HISS predicts that a B-on-C substitution (B_{C}) (site 2 of 2) in monoclinic Hf₄Ti₂Al₃C₃ (C2/c) (1 out of 6) has a DOS within ~0.4 eV of EF of 0.280 states/eV per atom. PBEsol+DMFT gives orthorhombic CaRh₂B₂ (Fddd) a largest persistent d-electron local moment in the paramagnet of 0.000 μB, a largest instantaneous d-shell magnetic moment of 1.210 μB and a ratio of the quasiparticle effective mass to the band mass of 1.031. PBEsol gives tetragonal Rh₂Ni₂AsP (P4mm) an elastic stiffness constant C33 of 416.2 GPa, an elastic stiffness constant C44 of 83.10 GPa, a Poisson's ratio (Hill) of 0.341, an isotropic aggregate VP of 5.949 km s⁻¹, a S-wave velocity of the polycrystalline material of 2.925 km s⁻¹ and a ΘD (elastic) of 423.8 K. TASK gives a P-on-Mg substitution (P_{Mg}) in orthorhombic magnesium tetraboride (Pnma) (1 out of 8) a calculated electronic gap between occupied and empty levels of 0.000 eV. TM predicts that Sn4SiGe3 (Pmm2) has a DOS within ~0.4 eV of EF of 0.132 states/eV per atom. v2-sregTM predicts that Ba2SnSb2 (C2/m) has a DOS within ~0.4 eV of EF of 0.409 states/eV per atom. GFN1-xTB (tight binding) gives a B-on-Ge substitution (B_{Ge}) (site 2 of 2) in monoclinic Ge₂Si₃C₃ (Pm) (1 out of 8) a DOS within ~0.4 eV of EF of 0.083 states/eV per atom. SevenNet-0 (machine-learned potential) predicts that tetragonal TaMn₂Ge (P4/mmm) (remark: doubtful: it relaxed to a cell whose proportions differ from the given one's by over 8%) has an arithmetic mean of the Voigt and Reuss shear moduli of 46.54 GPa, an E_VRH of 129.4 GPa, an elastic stiffness constant C11 of 226.6 GPa, an elastic stiffness constant C12 of 186.7 GPa, an elastic stiffness constant C13 of 181.7 GPa and an elastic stiffness constant C33 of 219.1 GPa. PET-OMAD-S (machine-learned potential) predicts that monoclinic Ca₂Cd₂P₃ (C2/m) has a ΔHf of -0.73 eV/atom. LDA+U predicts that orthorhombic Sc₃InCr₂O₁₂ (Amm2) (remark: doubtful: it includes the strain energy of another functional's geometry) has a formation energy referenced to the I4̄2m phases of In₂CrO₆ and Sc₂CrO₆ of 11.84 meV atom⁻¹. r²SCAN+SOC predicts that a neutral Cu vacancy defect (Vac_{Cu}) (site 2 of 2) in monoclinic YCuAl₂ (C2/m) (periodic cell with 36 atoms) has a DOS within ~0.4 eV of EF of 0.512 states/eV per atom. PET-OMat-S (machine-learned potential) gives orthorhombic Pt₄NiAlCo₄ (Cmmm) a volume of 13.2 Å^3/atom. PBEsol+DMFT predicts that the (001) tetragonal NbIr₂ surface (I4₁/amd) (d_slab = 12.0 Å) has a calculated Eg of 0.00 eV. HISS predicts that a film, in (110) orientation, of MgSc₂Ir (slab thickness of about 9 Å, surface indexed in the ordered cell) has a WF of 3.75 eV. HSE06 predicts that orthorhombic Ti₂Ni₃Si₄ (Cmce) (remark: doubtful: it includes the strain energy of another functional's geometry) has a ΔHf of -0.74 eV/atom. r²SCAN gives a Ge-on-Al substitution (Ge_{Al}) in orthorhombic CuAlSTe (I2₁2₁2₁) (1 out of 8) a substitution energy of 2.34 eV. r²SCAN+rVV10 gives the (110) surface of Co3CuAl4 (P4/mmm) (8.0 Å film) an E_surf of 2.38 J m-2. r²SCAN gives a neutral C interstitial in HfZrCSb (P-3m1) (32-atom cell) a DOS within ~0.4 eV of EF of 0.422 states/eV per atom. PBEsol+D3(BJ) gives a neutral Ga-on-Al antisite (Ga_{Al}) in tetragonal BeGaAlTe₄ (I4̄) (periodic cell with 35 atoms) a calculated width of the largest electronic gap close to EF of 1.136 eV and a calculated electronic gap between occupied and empty levels of 1.136 eV. r²SCAN+SOC predicts that a sheet of Ta4WSe10 (Cm) (1 layer) has a DOS within ~0.2 eV of EF of 0.402 states/eV per atom. HSE12s gives the (11-20) surface of CdGaSbTe (R3m) (4.4 Å film) a calculated lowest direct band-gap energy E_dir of 2.384 eV. PET-OMAD-S (machine-learned potential) predicts that an As-on-P substitution (As_{P}) (site 2 of 2) in monoclinic Sc₈P₃S₄ (C2/m) (1 out of 6) has a substitution energy of 0.45 eV. r²SCAN predicts that trigonal plutonium(III) oxysulfide (P3̄m1) has a maximum spin magnetic moment on a single atom of 4.351 μB. PET-OMat-S (machine-learned potential) predicts that a Sb-on-Sn substitution (Sb_{Sn}) in stannite copper manganese tin selenide (I4̄2m) (1 out of 4) has a substitution energy of 0.85 eV. PBEsol gives a neutral Y vacancy defect (Vac_{Y}) (12-fold site) in tetragonal Y₂Pt₅Si₂ (P4/mmm) (36-atom supercell, referenced to the pure elements) a defect formation energy of 4.88 eV. HSE06 gives a P-on-Ge substitution (P_{Ge}) in orthorhombic Si₂GeSn (Ama2) (1 out of 8) (remark: doubtful: it includes the strain energy of another functional's geometry) a substitution energy of 0.54 eV. r²SCAN predicts that Ti substituting for Si in beta-Y2Si2O7 (C2/m) (1 in 6) has a substitution energy of -0.37 eV. r²SCAN+D3(BJ)-ATM predicts that a neutral Y vacancy (site 3 of 3) in Y6ScGaN8 (R-3m) (48-atom cell, from the pure elements) has a defect formation energy of 9.64 eV. OFR2 gives ScTi2Co3 (P4/mmm) a magnetic moment of 0.34 μ_B/atom. HISS predicts that Ti2CrCN2 (Immm) has a calculated Eg of 0.00 eV. HSE06 predicts that a neutral N-on-C antisite (site 1 of 2) in Hf6C3N2O (P-1) (36-atom cell, from the pure elements) (remark: doubtful: it includes the strain energy of another functional's geometry) has a defect formation energy of -1.02 eV. LDA gives the (001) orthorhombic Pd₄Cu₅ surface (Immm) (d_slab = 10.6 Å) a WF of 5.34 eV.